Relaxed structures from a DFT study of a neutral O atom on P's site in H-covered InP(001)-2×2

They can include metastable forms and reference structures, such as a clean host or a free molecule. Learned potentials proposed many of the starting structures, and made any amorphous part.

A slab (H16In56OP63, net moment 1 μB), relaxed in r2SCAN+rVV10 with the first 28 atoms held:
136
Lattice="11.7716 0 0 0 11.7716 0 0 0 35" pbc="T T F"
H 0.703 0.703 6
H 6.588 0.703 6
H 2.24 2.24 6
H 8.126 2.24 6
H 5.183 5.183 6
H 11.069 5.183 6
H 0.703 6.588 6
H 6.588 6.588 6
H 2.24 8.126 6
H 8.126 8.126 6
H 5.183 11.069 6
H 11.069 11.069 6
P 1.472 1.472 6.929
P 7.357 1.472 6.929
P 4.414 4.414 6.929
P 10.3 4.414 6.929
P 1.472 7.357 6.929
P 7.357 7.357 6.929
P 4.414 10.3 6.929
P 10.3 10.3 6.929
In 2.943 0 8.4
In 8.829 0 8.4
In 0 2.943 8.4
In 5.886 2.943 8.4
In 2.943 5.886 8.4
In 8.829 5.886 8.4
In 0 8.829 8.4
In 5.886 8.829 8.4
P 4.409 1.506 9.87
P 10.288 1.512 9.875
P 1.505 4.41 9.871
P 7.399 4.402 9.872
P 4.404 7.397 9.878
P 10.295 7.392 9.87
P 1.511 10.289 9.872
P 7.391 10.295 9.871
In 0.033 0.032 11.304
In 5.917 0.032 11.32
In 0.033 5.92 11.32
In 5.922 5.914 11.307
In 3.01 3.01 11.368
In 8.895 3.011 11.392
In 3.007 8.898 11.391
In 8.894 8.895 11.368
P 1.511 1.511 12.78
P 7.391 1.507 12.809
P 4.479 4.467 12.827
P 1.503 7.398 12.81
P 7.403 7.391 12.783
P 10.359 10.359 12.824
P 10.363 4.479 12.852
P 4.472 10.368 12.854
In 8.873 0.044 14.285
In 2.973 0.078 14.295
In 0.068 2.974 14.285
In 5.925 2.975 14.299
In 2.994 5.935 14.278
In 8.872 5.958 14.298
In 0.034 8.874 14.295
In 5.949 8.853 14.277
P 10.362 1.504 15.748
P 7.388 4.478 15.746
P 4.475 7.391 15.749
P 4.44 1.531 15.795
P 1.546 4.445 15.751
P 10.334 7.425 15.794
P 7.42 10.319 15.751
P 1.496 10.37 15.751
In 5.926 0.002 17.202
In 8.878 2.995 17.169
In 0.088 5.935 17.202
In 2.986 8.887 17.167
In 0.04 0.05 17.267
In 2.994 3.023 17.297
In 5.933 5.929 17.258
In 8.849 8.879 17.296
P 7.396 1.519 18.608
P 10.348 4.471 18.615
P 1.516 1.528 18.748
P 1.579 7.406 18.667
P 4.461 10.288 18.674
P 4.466 4.508 18.789
P 7.359 7.401 18.782
P 10.339 10.351 18.755
In 3.037 0.014 20.14
In 8.804 0.085 20.147
In 5.975 2.947 20.141
In 0.013 3.06 20.148
In 8.917 5.895 20.142
In 0.085 8.827 20.14
In 3.098 6.116 20.271
In 5.755 8.767 20.271
O 4.429 7.438 21.545
P 4.53 1.456 21.617
P 10.26 1.607 21.604
P 7.417 4.449 21.595
P 1.478 4.606 21.579
P 10.412 7.337 21.617
P 1.629 10.238 21.58
P 7.261 10.389 21.579
In 5.791 6.076 22.719
In 0.067 0.028 22.839
In 2.968 3.021 22.853
In 8.848 8.9 22.853
In 3.122 8.745 23.08
In 8.833 3.034 23.229
In 5.937 0.037 23.255
In 0.058 5.929 23.255
P 1.496 1.538 24.228
P 4.43 4.554 24.188
P 7.314 7.438 24.187
P 10.329 10.371 24.23
P 1.55 7.427 24.746
P 4.44 10.316 24.746
P 7.395 1.54 24.787
P 10.328 4.472 24.787
In 2.909 0.296 25.926
In 5.666 3.118 25.902
In 8.749 6.201 25.902
In 11.571 8.958 25.927
In 0.098 2.741 25.97
In 3.222 5.889 25.979
In 5.978 8.645 25.979
In 9.126 11.77 25.97
P 2.263 3.718 27.114
P 6.626 5.241 27.115
P 8.149 9.604 27.114
P 0.76 11.107 27.118
P 3.841 2.168 27.426
P 9.699 8.026 27.427
P 10.974 0.894 27.505
P 5.073 6.794 27.506
H 6.98 4.888 28.439
H 1.102 10.766 28.449
H 1.946 4.028 28.458
H 7.839 9.921 28.458

A slab (H16In56OP63, net moment 1 μB), relaxed in r2SCAN+rVV10 with the first 28 atoms held:
136
Lattice="11.7716 0 0 0 11.7716 0 0 0 35" pbc="T T F"
H 0.703 0.703 6
H 6.588 0.703 6
H 2.24 2.24 6
H 8.126 2.24 6
H 5.183 5.183 6
H 11.069 5.183 6
H 0.703 6.588 6
H 6.588 6.588 6
H 2.24 8.126 6
H 8.126 8.126 6
H 5.183 11.069 6
H 11.069 11.069 6
P 1.472 1.472 6.929
P 7.357 1.472 6.929
P 4.414 4.414 6.929
P 10.3 4.414 6.929
P 1.472 7.357 6.929
P 7.357 7.357 6.929
P 4.414 10.3 6.929
P 10.3 10.3 6.929
In 2.943 0 8.4
In 8.829 0 8.4
In 0 2.943 8.4
In 5.886 2.943 8.4
In 2.943 5.886 8.4
In 8.829 5.886 8.4
In 0 8.829 8.4
In 5.886 8.829 8.4
P 4.413 1.5 9.873
P 10.289 1.514 9.872
P 1.5 4.413 9.873
P 7.404 4.399 9.873
P 4.399 7.404 9.873
P 10.295 7.389 9.872
P 1.514 10.289 9.872
P 7.389 10.295 9.872
In 0.036 0.035 11.297
In 5.915 0.021 11.33
In 0.022 5.914 11.331
In 5.916 5.915 11.289
In 3.011 3.011 11.36
In 8.907 3.013 11.398
In 3.013 8.907 11.398
In 8.891 8.891 11.367
P 1.513 1.513 12.773
P 7.397 1.507 12.802
P 4.476 4.475 12.81
P 1.507 7.396 12.802
P 7.388 7.387 12.773
P 10.361 10.361 12.809
P 10.362 4.476 12.886
P 4.476 10.361 12.885
In 8.881 0.042 14.274
In 2.973 0.099 14.305
In 0.098 2.971 14.306
In 5.932 2.988 14.271
In 2.99 5.933 14.271
In 8.822 5.949 14.306
In 5.949 8.821 14.305
In 0.041 8.879 14.274
P 10.368 1.502 15.742
P 10.32 7.425 15.741
P 7.427 10.319 15.737
P 1.501 10.368 15.738
P 4.44 1.591 15.785
P 1.594 4.438 15.782
P 7.334 4.478 15.783
P 4.477 7.336 15.785
In 5.934 0.046 17.138
In 8.872 2.993 17.148
In 0.05 5.929 17.138
In 2.99 8.877 17.147
In 0.066 0.063 17.255
In 8.858 8.86 17.262
In 3.127 3.126 17.384
In 5.797 5.796 17.378
P 7.351 1.568 18.585
P 10.349 4.463 18.589
P 1.567 7.352 18.582
P 4.463 10.349 18.589
P 1.565 1.564 18.721
O 4.457 4.468 18.678
P 7.357 7.356 18.722
P 10.349 10.348 18.733
In 5.816 3.093 19.954
In 3.101 5.834 19.96
In 3.045 0.016 20.119
In 8.806 0.128 20.105
In 0.004 3.031 20.118
In 8.919 5.89 20.12
In 0.116 8.795 20.106
In 5.879 8.908 20.118
P 4.544 1.505 21.53
P 7.42 4.376 21.502
P 1.503 4.543 21.505
P 4.381 7.418 21.531
P 10.267 1.597 21.582
P 10.427 7.324 21.583
P 1.601 10.264 21.556
P 7.324 10.428 21.556
In 0.053 0.032 22.827
In 2.98 2.997 22.839
In 5.945 5.922 22.837
In 8.87 8.889 22.829
In 5.941 0.069 23.194
In 8.826 3.006 23.192
In 0.096 5.915 23.193
In 2.982 8.852 23.194
P 1.515 1.514 24.219
P 4.462 4.461 24.233
P 7.407 7.406 24.219
P 10.348 10.347 24.226
P 10.347 4.46 24.738
P 4.462 10.346 24.741
P 7.398 1.524 24.777
P 1.525 7.397 24.778
In 2.92 0.296 25.943
In 0.108 2.732 25.941
In 8.815 6.189 25.941
In 6.003 8.625 25.944
In 5.671 3.062 25.965
In 3.252 5.859 25.966
In 11.563 8.943 25.953
In 9.132 11.75 25.953
P 2.264 3.703 27.118
P 6.659 5.218 27.118
P 8.158 9.593 27.116
P 0.765 11.1 27.116
P 10.978 0.89 27.481
P 3.823 2.14 27.483
P 5.101 6.78 27.484
P 9.717 8.031 27.481
H 1.924 4.026 28.453
H 7 4.894 28.454
H 7.824 9.922 28.451
H 1.1 10.77 28.451

A slab (H16In56OP63, net moment 1 μB), relaxed in r2SCAN+rVV10 with the first 28 atoms held:
136
Lattice="11.7716 0 0 0 11.7716 0 0 0 35" pbc="T T F"
H 0.703 0.703 6
H 6.588 0.703 6
H 2.24 2.24 6
H 8.126 2.24 6
H 5.183 5.183 6
H 11.069 5.183 6
H 0.703 6.588 6
H 6.588 6.588 6
H 2.24 8.126 6
H 8.126 8.126 6
H 5.183 11.069 6
H 11.069 11.069 6
P 1.472 1.472 6.929
P 7.357 1.472 6.929
P 4.414 4.414 6.929
P 10.3 4.414 6.929
P 1.472 7.357 6.929
P 7.357 7.357 6.929
P 4.414 10.3 6.929
P 10.3 10.3 6.929
In 2.943 0 8.4
In 8.829 0 8.4
In 0 2.943 8.4
In 5.886 2.943 8.4
In 2.943 5.886 8.4
In 8.829 5.886 8.4
In 0 8.829 8.4
In 5.886 8.829 8.4
P 4.403 1.509 9.873
P 10.294 1.509 9.873
P 1.505 4.408 9.872
P 7.394 4.409 9.873
P 4.404 7.399 9.872
P 10.294 7.39 9.872
P 1.513 10.29 9.872
P 7.395 10.289 9.873
In 0.044 0.036 11.309
In 5.921 0.035 11.31
In 0.029 5.914 11.318
In 5.922 5.93 11.31
In 2.997 3.005 11.379
In 8.893 3.007 11.379
In 3.013 8.899 11.387
In 8.891 8.883 11.379
P 1.508 1.508 12.813
P 7.394 1.508 12.797
P 4.474 4.477 12.816
P 10.355 4.469 12.847
P 1.508 7.394 12.796
P 7.393 7.394 12.815
P 4.482 10.368 12.846
P 10.362 10.36 12.815
In 8.879 0.044 14.272
In 3.009 0.073 14.307
In 0.027 2.964 14.307
In 5.929 2.992 14.272
In 2.989 5.935 14.273
In 8.851 5.914 14.308
In 0.047 8.873 14.273
In 5.957 8.895 14.309
P 1.535 4.436 15.733
P 4.481 7.393 15.738
P 10.322 7.421 15.737
P 1.507 10.366 15.733
P 4.499 1.539 15.792
P 10.304 1.503 15.791
P 7.389 4.416 15.79
P 7.424 10.387 15.79
In 0.021 5.904 17.145
In 0.043 0.042 17.237
In 2.995 2.997 17.245
In 5.93 5.925 17.238
In 3.016 8.905 17.154
In 8.878 8.884 17.245
In 6.081 0.195 17.299
In 8.729 2.844 17.305
O 7.412 1.512 18.605
P 10.3 4.414 18.582
P 1.517 7.403 18.57
P 4.513 10.398 18.583
P 1.518 1.518 18.718
P 4.506 4.42 18.724
P 7.404 7.403 18.718
P 10.306 10.392 18.722
In 8.708 0.23 19.963
In 6.108 2.802 19.957
In 3.043 0.005 20.113
In 11.767 3.033 20.112
In 8.931 5.892 20.113
In 2.965 5.971 20.095
In 0.073 8.838 20.095
In 5.879 8.917 20.112
P 4.593 1.444 21.53
P 10.218 1.596 21.53
P 7.482 4.329 21.502
P 7.327 10.479 21.502
P 1.449 4.54 21.551
P 10.425 7.335 21.578
P 4.384 7.475 21.578
P 1.59 10.269 21.552
In 0.021 0.041 22.787
In 3.018 2.998 22.788
In 5.945 5.886 22.785
In 8.864 8.924 22.786
In 5.947 0.036 23.21
In 8.861 3.004 23.211
In 0.065 5.924 23.216
In 2.973 8.886 23.216
P 1.519 1.519 24.165
P 4.469 4.457 24.214
P 7.404 7.405 24.161
P 10.341 10.354 24.214
P 7.405 1.519 24.771
P 10.347 4.463 24.759
P 1.519 7.405 24.776
P 4.462 10.348 24.759
In 2.909 0.307 25.916
In 0.129 2.731 25.916
In 5.677 3.056 25.949
In 3.253 5.862 25.942
In 8.803 6.204 25.913
In 6.007 8.606 25.913
In 11.557 8.948 25.942
In 9.132 11.754 25.948
P 2.271 3.707 27.097
P 6.659 5.218 27.093
P 8.15 9.592 27.093
P 0.767 11.103 27.097
P 10.988 0.898 27.46
P 3.822 2.14 27.46
P 5.101 6.777 27.463
P 9.709 8.033 27.463
H 1.926 4.032 28.431
H 7.014 4.902 28.426
H 7.796 9.909 28.426
H 1.111 10.778 28.431

A slab (H16In56OP63, net moment 1 μB), relaxed in r2SCAN+rVV10 with the first 28 atoms held:
136
Lattice="11.7716 0 0 0 11.7716 0 0 0 35" pbc="T T F"
H 0.703 0.703 6
H 6.588 0.703 6
H 2.24 2.24 6
H 8.126 2.24 6
H 5.183 5.183 6
H 11.069 5.183 6
H 0.703 6.588 6
H 6.588 6.588 6
H 2.24 8.126 6
H 8.126 8.126 6
H 5.183 11.069 6
H 11.069 11.069 6
P 1.472 1.472 6.929
P 7.357 1.472 6.929
P 4.414 4.414 6.929
P 10.3 4.414 6.929
P 1.472 7.357 6.929
P 7.357 7.357 6.929
P 4.414 10.3 6.929
P 10.3 10.3 6.929
In 2.943 0 8.4
In 8.829 0 8.4
In 0 2.943 8.4
In 5.886 2.943 8.4
In 2.943 5.886 8.4
In 8.829 5.886 8.4
In 0 8.829 8.4
In 5.886 8.829 8.4
P 4.411 1.509 9.87
P 10.288 1.513 9.867
P 1.507 4.41 9.891
P 7.398 4.402 9.864
P 4.401 7.399 9.867
P 10.292 7.389 9.869
P 1.512 10.288 9.864
P 7.39 10.296 9.891
In 0.033 0.03 11.287
In 5.925 0.062 11.335
In 0.004 5.912 11.335
In 5.915 5.919 11.288
In 3.04 3.018 11.386
In 8.897 3.01 11.378
In 3.007 8.899 11.379
In 8.885 8.864 11.386
P 1.51 1.514 12.756
P 7.391 1.562 12.836
P 7.393 7.34 12.807
P 1.503 7.393 12.789
P 4.477 10.368 12.834
P 10.356 10.359 12.801
P 4.53 4.475 12.852
P 10.308 4.48 12.879
In 2.99 0.093 14.259
In 8.877 0.052 14.252
In 0.058 2.97 14.25
In 2.995 5.935 14.252
In 0.019 8.856 14.26
In 5.947 8.852 14.252
In 6.072 3.13 14.397
In 8.715 5.813 14.397
P 4.483 1.592 15.71
P 10.309 1.556 15.716
P 1.537 4.441 15.709
O 7.398 4.468 15.696
P 4.521 7.344 15.717
P 10.273 7.383 15.71
P 7.423 10.328 15.71
P 1.497 10.368 15.705
In 8.728 3.139 16.977
In 5.927 0.051 17.116
In 6.081 5.785 17.056
In 0.037 5.933 17.116
In 3.008 8.863 17.111
In 0.021 0.069 17.204
In 2.994 2.998 17.228
In 8.875 8.879 17.228
P 7.396 1.58 18.506
P 10.282 4.469 18.51
P 4.518 4.473 18.644
P 1.515 7.407 18.552
P 7.396 7.352 18.64
P 4.457 10.35 18.559
P 1.508 1.524 18.69
P 10.344 10.359 18.697
In 3.032 0.011 20.091
In 8.827 0.142 20.053
In 5.965 2.943 20.092
In 11.726 3.037 20.052
In 8.921 5.904 20.092
In 2.982 5.986 20.051
In 0.088 8.831 20.091
In 5.883 8.883 20.054
P 7.477 4.389 21.546
P 1.432 4.548 21.493
P 1.591 10.275 21.549
P 7.319 10.435 21.495
P 4.529 1.449 21.567
P 10.259 1.608 21.564
P 10.418 7.338 21.567
P 4.384 7.481 21.562
In 0.046 0.048 22.815
In 2.958 3.012 22.799
In 5.938 5.927 22.822
In 8.856 8.908 22.799
In 5.945 0.028 23.194
In 8.856 3.012 23.215
In 0.067 5.921 23.193
In 2.976 8.891 23.209
P 1.509 1.531 24.207
P 4.443 4.467 24.203
P 7.399 7.423 24.202
P 10.335 10.358 24.208
P 7.396 1.517 24.761
P 10.35 4.471 24.761
P 1.514 7.407 24.762
P 4.46 10.353 24.763
In 2.914 0.315 25.935
In 0.112 2.739 25.946
In 5.662 3.063 25.931
In 3.243 5.867 25.945
In 8.803 6.204 25.93
In 6 8.624 25.944
In 11.552 8.952 25.935
In 9.127 11.755 25.946
P 2.266 3.714 27.111
P 6.65 5.216 27.091
P 8.153 9.6 27.111
P 0.762 11.105 27.101
P 10.974 0.893 27.475
P 3.826 2.153 27.471
P 5.092 6.775 27.47
P 9.713 8.04 27.471
H 1.935 4.044 28.447
H 6.989 4.878 28.423
H 7.822 9.931 28.447
H 1.098 10.769 28.434

A slab (H16In56OP63, net moment 1 μB), relaxed in r2SCAN+rVV10 with the first 28 atoms held:
136
Lattice="11.7716 0 0 0 11.7716 0 0 0 35" pbc="T T F"
H 0.703 0.703 6
H 6.588 0.703 6
H 2.24 2.24 6
H 8.126 2.24 6
H 5.183 5.183 6
H 11.069 5.183 6
H 0.703 6.588 6
H 6.588 6.588 6
H 2.24 8.126 6
H 8.126 8.126 6
H 5.183 11.069 6
H 11.069 11.069 6
P 1.472 1.472 6.929
P 7.357 1.472 6.929
P 4.414 4.414 6.929
P 10.3 4.414 6.929
P 1.472 7.357 6.929
P 7.357 7.357 6.929
P 4.414 10.3 6.929
P 10.3 10.3 6.929
In 2.943 0 8.4
In 8.829 0 8.4
In 0 2.943 8.4
In 5.886 2.943 8.4
In 2.943 5.886 8.4
In 8.829 5.886 8.4
In 0 8.829 8.4
In 5.886 8.829 8.4
P 4.41 1.507 9.891
P 10.288 1.512 9.864
P 1.509 4.411 9.869
P 7.4 4.401 9.867
P 4.402 7.398 9.864
P 10.296 7.39 9.891
P 1.513 10.288 9.866
P 7.389 10.292 9.868
In 0.031 0.032 11.288
In 5.912 0.004 11.335
In 0.062 5.924 11.335
In 5.92 5.915 11.288
In 3.018 3.041 11.386
In 8.899 3.007 11.38
In 3.009 8.897 11.378
In 8.864 8.886 11.386
P 1.514 1.51 12.757
P 7.393 1.503 12.789
P 10.368 4.477 12.834
P 1.561 7.391 12.835
P 7.34 7.393 12.807
P 10.359 10.356 12.801
P 4.476 4.529 12.852
P 4.48 10.309 12.879
In 8.858 0.021 14.26
In 2.972 0.06 14.251
In 0.092 2.988 14.259
In 5.934 2.993 14.252
In 8.854 5.949 14.253
In 0.051 8.875 14.252
In 3.131 6.073 14.396
In 5.812 8.714 14.396
P 4.442 1.537 15.714
P 10.368 1.498 15.709
P 1.593 4.482 15.706
P 7.343 4.521 15.713
O 4.467 7.398 15.696
P 10.328 7.423 15.715
P 1.556 10.309 15.713
P 7.384 10.272 15.706
In 3.137 8.73 16.977
In 5.936 0.033 17.116
In 8.859 3.012 17.111
In 0.055 5.923 17.116
In 5.787 6.079 17.056
In 0.072 0.018 17.204
In 2.995 2.997 17.228
In 8.876 8.878 17.229
P 1.581 7.396 18.506
P 4.469 10.282 18.51
P 7.408 1.515 18.552
P 4.473 4.518 18.644
P 10.35 4.457 18.56
P 7.352 7.395 18.64
P 1.523 1.508 18.69
P 10.359 10.345 18.697
In 8.843 0.1 20.091
In 5.974 2.97 20.051
In 11.77 3.02 20.092
In 8.895 5.895 20.054
In 2.955 5.977 20.092
In 0.13 8.815 20.053
In 5.892 8.909 20.093
In 3.049 11.738 20.052
P 4.546 1.434 21.519
P 7.483 4.383 21.536
P 1.448 4.53 21.541
P 10.433 7.321 21.521
P 1.609 10.258 21.538
P 7.336 10.419 21.541
P 10.277 1.589 21.576
P 4.391 7.476 21.574
In 0.068 0.026 22.816
In 2.993 2.978 22.799
In 5.947 5.918 22.823
In 8.889 8.875 22.8
In 5.947 0.041 23.194
In 8.864 3.003 23.21
In 0.055 5.918 23.194
In 2.985 8.882 23.216
P 1.531 1.509 24.207
P 4.467 4.443 24.204
P 7.423 7.399 24.203
P 10.358 10.335 24.209
P 7.407 1.514 24.763
P 10.353 4.459 24.763
P 1.518 7.396 24.761
P 4.471 10.349 24.762
In 2.928 0.3 25.947
In 0.127 2.726 25.935
In 5.679 3.053 25.946
In 3.251 5.85 25.931
In 8.813 6.188 25.945
In 6.016 8.615 25.931
In 11.566 8.939 25.947
In 9.14 11.74 25.935
P 2.276 3.703 27.107
P 6.656 5.211 27.104
P 8.164 9.59 27.107
P 0.772 11.095 27.109
P 10.983 0.884 27.466
P 3.836 2.144 27.479
P 5.095 6.772 27.457
P 9.722 8.031 27.479
H 1.94 4.039 28.44
H 6.984 4.883 28.441
H 7.827 9.927 28.44
H 1.101 10.766 28.445
